First-principles data

reaction Mo(PhEt)2* → Mo(PhEt)* + PhEt* on Mo(110) precovered with 9.1 CO per nm², 1.75 nm² cell, PhEt: ethylbenzene | harmonic transition-state theory on rev-vdW-DF2 (remark: this method missed its lab check on clean surfaces' barriers; includes a transfer of charge that depends on the cell, and is probably overstated; the path may rise further; only an estimate, as no saddle converged; may be too fast, as any rise to the separated fragments isn't counted) | lg(k_fwd/s⁻¹) at 200 °C 2.2 | lg(k_fwd/s⁻¹) at 300 °C 3.7 | lg(k_fwd/s⁻¹) at 400 °C 4.8
the reaction Ta(NH2)(Cp)* + H* → Ta(NH2)* + CpH* on N-terminated ε-TaN(10-11) | harmonic transition-state theory on r2SCAN+rVV10//rev-vdW-DF2 (remark: the same calculation in rev-vdW-DF2 missed its lab check on barriers; the surface itself rearranges; a much lower path may exist; the path's real top is probably higher; only an estimate, as no saddle converged) | lg(kf/s⁻¹) at 200 °C, site-normalised, unit coverages -25.3 | lg(kf/s⁻¹) at 300 °C, site-normalised, unit coverages -18.5 | lg(kf/s⁻¹) at 400 °C, site-normalised, unit coverages -13.7 | log10 of the reverse rate constant in s⁻¹ at 300 °C, per site at unit coverages -5.2
elementary step Si2Cl6* → 2 SiCl3* on a Mo3Si(110) slab with Si termination and 3.0 PF3/nm² precoverage, supercell area of 1.35 nm² | harmonic transition-state theory on RPBE//rev-vdW-DF2 (remark: the layer rearranges into a higher form than its reference, and a lower one may exist; only an estimate, as no saddle converged; may be too fast, as any rise to the separated fragments isn't counted; the reactant is unbound in this method, so this means little) | lg(k_fwd/s⁻¹) at 200 °C -11.6 | lg(k_fwd/s⁻¹) at 300 °C -7.4 | lg(k_fwd/s⁻¹) at 400 °C -4.4
reaction CoO(EtCp)* → Co(EtCp)* + O* on Co(0001) | harmonic transition-state theory on r2SCAN+rVV10//rev-vdW-DF2 (remark: the same calculation in rev-vdW-DF2 missed its lab check on barriers; its magnetic state may differ from rev-vdW-DF2's) | lg(k_fwd/s⁻¹) at 200 °C 6.6 | lg(k_fwd/s⁻¹) at 300 °C 7.7 | lg(k_fwd/s⁻¹) at 400 °C 8.5 | log10 of the reverse rate constant in s⁻¹ at 300 °C, per site at unit coverages 8.2
SiHI3* → SiI3* + H* on the Mo/Si-terminated (110) surface of tetragonal MoSi2 | harmonic transition-state theory on r2SCAN+rVV10//rev-vdW-DF2 (remark: the same calculation in rev-vdW-DF2 missed its lab check on barriers; it probably has a faster way to split) | lg(k_fwd/s⁻¹) at 200 °C 6.8 | lg(k_fwd/s⁻¹) at 300 °C 8.0 | lg(k_fwd/s⁻¹) at 400 °C 8.8 | log10 of the reverse rate constant in s⁻¹ at 300 °C, per site at unit coverages 6.2 | log10 of the fraction of gas-phase collisions with the surface that lead to reaction at 300 °C 0.0
reaction Rh(acac)(cod)* → Rh(acac)* + cod* on Rh(211) precovered with 7.3 CO per nm², 1.78 nm² cell, acac: acetylacetonate, cod: 1,5-cyclooctadiene | harmonic transition-state theory on rev-vdW-DF2 (remark: this method missed its lab check on clean surfaces' barriers; DFT didn't follow the whole path; may be too fast, as any rise to the separated fragments isn't counted) | lg(k_fwd/s⁻¹) at 200 °C -16.3 | lg(k_fwd/s⁻¹) at 300 °C -11.2 | lg(k_fwd/s⁻¹) at 400 °C -7.6 | log10 of the unblocked reaction probability per gas-surface encounter at 300 °C (no blocking by the layer) -13.5
RuCl4* → RuCl3* + Cl* on Ru(0001) precovered with 4.9 C2H5/nm², supercell area of 1.02 nm² | harmonic transition-state theory on optB88-vdW//rev-vdW-DF2 (remark: the same calculation in rev-vdW-DF2 missed its lab check on clean surfaces' barriers; the layer rearranges into a higher form than its reference, and a lower one may exist; the layer has a lower arrangement that the search missed; the barrier may be too high, as the path starts above the reactants' lowest state; the search may have missed a lower arrangement of the layer; may be too fast, as any rise to the separated fragments isn't counted) | lg(k_fwd/s⁻¹) at 200 °C 2.8 | lg(k_fwd/s⁻¹) at 300 °C 4.5 | lg(k_fwd/s⁻¹) at 400 °C 5.7
the reaction NH* + O* → OH* + N* on Si-terminated HfSi(210) (axes b < c < a) | harmonic transition-state theory on rev-vdW-DF2 (remark: this method missed its lab check on barriers) | lg(kf/s⁻¹) at 200 °C, site-normalised, unit coverages -5.1 | lg(kf/s⁻¹) at 300 °C, site-normalised, unit coverages -1.9 | lg(kf/s⁻¹) at 400 °C, site-normalised, unit coverages 0.3 | log10 of the reverse rate constant in s⁻¹ at 300 °C, per site at unit coverages 6.4
the reaction Pt(MeCp)(CH3)3* + O* → Pt(cyclo[C(CH2)CHCHCHCH])(CH3)3* + OH* on Pt(111) | harmonic transition-state theory on r2SCAN+rVV10//rev-vdW-DF2 (remark: the same calculation in rev-vdW-DF2 missed its lab check on barriers) | lg(kf/s⁻¹) at 200 °C, site-normalised, unit coverages 5.5 | lg(kf/s⁻¹) at 300 °C, site-normalised, unit coverages 6.8 | lg(kf/s⁻¹) at 400 °C, site-normalised, unit coverages 7.6
reaction Co(tmeda)* → Co(CH3N(CH2)CH2CH2N(CH3)CH3)* + H* on Co/Si-terminated CoSi2(110), tmeda: tetramethylethylenediamine | harmonic transition-state theory on RPBE//rev-vdW-DF2 | lg(k_fwd/s⁻¹) at 200 °C 6.7 | lg(k_fwd/s⁻¹) at 300 °C 8.0 | lg(k_fwd/s⁻¹) at 400 °C 8.9 | log10 of the reverse rate constant in s⁻¹ at 300 °C, per site at unit coverages 9.1
reaction NiCp(NO)* → Ni(Cp)* + NO* on Ni-terminated δ-Ni2Si(100) (axes b < a < c) precovered with 5.7 CH3 per nm², supercell area of 1.05 nm² | harmonic transition-state theory on rev-vdW-DF2 (remark: this method missed its lab check on clean surfaces' barriers; the layer rearranges into a higher form than its reference, and a lower one may exist; DFT didn't follow the whole path; may be too fast, as any rise to the separated fragments isn't counted) | lg(k_fwd/s⁻¹) at 200 °C 4.8 | lg(k_fwd/s⁻¹) at 300 °C 6.3 | lg(k_fwd/s⁻¹) at 400 °C 7.4 | log10 of the unblocked reaction probability per gas-surface encounter at 300 °C (no blocking by the layer) 0.0
the reaction Al(C2H5)3* → Al(C2H5)2* + C2H5* on Al/Ir-terminated IrAl(110) precovered with 9.8 F per nm², 1.02 nm² cell | harmonic transition-state theory on optB88-vdW//rev-vdW-DF2 (remark: the same calculation in rev-vdW-DF2 missed its lab check on clean surfaces' barriers; the surface itself rearranges; an adsorbed state may be short-lived; it may split as it lands; the layer has a lower arrangement that the search missed; the saddle has no imaginary mode on a rigid slab; the search may have missed a lower arrangement of the layer; may include a further rebuilding of the surface; may be too fast, as any rise to the separated fragments isn't counted) | lg(k_fwd/s⁻¹) at 200 °C 12.6 | lg(k_fwd/s⁻¹) at 300 °C 12.6 | lg(k_fwd/s⁻¹) at 400 °C 12.6
the reaction Ir(hfac)(CO)2* → Ir(CF3C(O)CC(CF3)O)(CO)2* + H* on Ir(211) precovered with 2.2 B per nm², 1.82 nm² cell, hfac: hexafluoroacetylacetonate | harmonic transition-state theory on r2SCAN+rVV10//rev-vdW-DF2 (remark: the same calculation in rev-vdW-DF2 missed its lab check on clean surfaces' barriers; may be too fast, as any rise to the separated fragments isn't counted) | lg(k_fwd/s⁻¹) at 200 °C 4.5 | lg(k_fwd/s⁻¹) at 300 °C 6.0 | lg(k_fwd/s⁻¹) at 400 °C 7.1 | log10 of the fraction of gas-phase collisions with the surface that lead to reaction at 300 °C 0.0
the reaction WCl5* → WCl4* + Cl* on Si-terminated tetragonal WSi2(112) precovered with 5.6 I per nm², 1.24 nm² cell | harmonic transition-state theory on rev-vdW-DF2 (remark: this method missed its lab check on clean surfaces' barriers; the surface itself rearranges; the layer rearranges into a higher form than its reference, and a lower one may exist; the layer has a lower arrangement that the search missed; may include a further rebuilding of the surface; may be too fast, as any rise to the separated fragments isn't counted) | lg(k_fwd/s⁻¹) at 200 °C 9.8 | lg(k_fwd/s⁻¹) at 300 °C 10.3 | lg(k_fwd/s⁻¹) at 400 °C 10.6
reaction Al(CH3)2Cl* → Al(CH3)Cl* + CH3* on Al-terminated RuAl(100) precovered with 2.5 (EtCp) per nm², supercell area of 1.61 nm² | harmonic transition-state theory on optB88-vdW//rev-vdW-DF2 (remark: the same calculation in rev-vdW-DF2 missed its lab check on clean surfaces' barriers; the barrier may be too high, as the path starts above the reactants' lowest state; the saddle has no imaginary mode on a rigid slab; the layer rearranges into a higher form than its reference, and a lower one may exist; the search may have missed a lower arrangement of the layer; may be too fast, as any rise to the separated fragments isn't counted) | lg(k_fwd/s⁻¹) at 200 °C 3.6 | lg(k_fwd/s⁻¹) at 300 °C 5.2 | lg(k_fwd/s⁻¹) at 400 °C 6.3 | log10 of the unblocked reaction probability per gas-surface encounter at 300 °C (no blocking by the layer) -7.3
the reaction Si3H8* → SiH3SiH2* + SiH3* on Ni/Si-terminated NiSi(111) precovered with 1.9 (Cp) per nm², 1.54 nm² cell | harmonic transition-state theory on rev-vdW-DF2 (remark: this method missed its lab check on clean surfaces' barriers) | lg(k_fwd/s⁻¹) at 200 °C 3.8 | lg(k_fwd/s⁻¹) at 300 °C 5.0 | lg(k_fwd/s⁻¹) at 400 °C 5.9 | log10 of the reverse rate constant in s⁻¹ at 300 °C, per site at unit coverages -7.9 | log10 of the unblocked reaction probability per gas-surface encounter at 300 °C (no blocking by the layer) -6.8